DFT results

## BiCl3, 2D slab
rSCAN results
ionization potential (IP): 8.05 eV

## WSeTe, sheet
DFT-r2SCAN results
remark: doubtful
ionization potential (IP): 4.71 eV

## BiSbSeTe2, 2D slab, strained +4% along both in-plane axes
DFT (LDA) results
remark: doubtful
ionization potential (IP): 5.70 eV

## Sb6SSe2Te6, sheet
DFT-PBEsol results
remark: doubtful
ionization potential (IP): 5.00 eV

## SnSe, 2D slab, strained -1% along both in-plane axes
DFT-PBEsol results
remark: doubtful: the k-points may have missed a band edge, or a crossing of bands
ionization potential (IP): 4.08 eV

## GeSb2Te4, 2D slab
DFT-PBE results
remark: doubtful
ionization potential (IP): 5.14 eV

## MoS2, sheet, +1.5% uniaxial strain in its plane, at right angles to a shortest lattice vector, other dimensions held
DFT-PBE results
ionization potential (IP): 5.87 eV

## Ge2PBr, sheet, -1.2% biaxial strain in its plane
DFT-HSE06 results
ionization potential (IP): 5.81 eV

## WMoSe4, 2D slab
DFT (LDA) results
ionization potential (IP): 5.47 eV

## As2Se3, 2D slab, uniaxial strain ε_xx = -2.4%, x ∥ shortest lattice vector
DFT (LDA) results
ionization potential (IP): 5.12 eV

## SnPtS2Se2, sheet, +1% uniaxial strain in its plane, at right angles to a shortest lattice vector
DFT-r2SCAN results
remark: doubtful
ionization potential (IP): 5.73 eV

## BiSbS3, 2D slab
WC results
remark: doubtful
ionization potential (IP): 6.04 eV

## BiOI, 2D slab, uniaxial strain ε_xx = +3%, x ∥ shortest lattice vector
DFT-PBE results
ionization potential (IP): 6.15 eV

## Zn3CdBr8, 2D slab
DFT-PBEsol results
ionization potential (IP): 6.98 eV

## Mo2S3Te, 2D slab
DFT-r2SCAN results
ionization potential (IP): 5.60 eV

## PbZnTe2, sheet, +0.5% biaxial strain in its plane
AM05 results
remark: doubtful
ionization potential (IP): 5.38 eV

## Sb2Te3, 2D slab
DFT (LDA) results
ionization potential (IP): 4.99 eV

## In4TeSeS2, 2D slab, uniaxial ΔL/L_0 = +2% along the in-plane direction orthogonal to a shortest lattice vector
HSE06@PBE results
remark: doubtful
ionization potential (IP): 6.28 eV

## WMoO6, sheet, +2% uniaxial strain in its plane, at right angles to a shortest lattice vector, other dimensions held
DFT-PBE results
remark: doubtful
ionization potential (IP): 8.89 eV

## Sb2Se2Te, sheet, -3% biaxial strain in its plane
HSE06@PBE results
ionization potential (IP): 5.41 eV

## Bi3SbTe6, sheet
DFT-PBE results
ionization potential (IP): 5.34 eV

## CdCl2, 2D slab, strained +2% along both in-plane axes
DFT-HSE06 results
ionization potential (IP): 8.97 eV

## V2O5, 2D slab
HSEsol results
ionization potential (IP): 9.92 eV

## HfSe2, sheet
DFT-PBE results
ionization potential (IP): 5.58 eV

## Mo2S3Se, 2D slab, strained +2% along both in-plane axes
HSE06@PBE results
remark: doubtful
ionization potential (IP): 6.10 eV

## Pb2NBr, 2D slab
DFT-HSE06 results
ionization potential (IP): 6.13 eV

## ZrNCl, 2D slab, uniaxial strain of +1.5% in the sheet plane, transverse to the shortest primitive vector, no Poisson relaxation
DFT-r2SCAN results
ionization potential (IP): 6.99 eV

## WMo3SSe7, 2D slab, strained +1% along both in-plane axes
DFT-r2SCAN results
remark: doubtful
ionization potential (IP): 5.69 eV

## MoSeTe, 2D slab, strained +1.5% along both in-plane axes
AM05 results
remark: doubtful
ionization potential (IP): 4.92 eV

## HfZrSe6, sheet
DFT-r2SCAN results
remark: doubtful
ionization potential (IP): 5.46 eV

## GeBr2, sheet
DFT-PBE results
ionization potential (IP): 6.66 eV

## TiSSe, sheet
DFT-PBEsol results
remark: doubtful
ionization potential (IP): 6.21 eV